Within HISS+SOC, AuCd5 in P-62m is found to have an electronic DOS in a window of about ±0.2 eV centered on the Fermi energy of 0.166 states/eV per atom. HfCs₂Cl₄Br₂ in No. 12 was studied in vdW-DF2, where its formation enthalpy equals -2.22 eV/atom.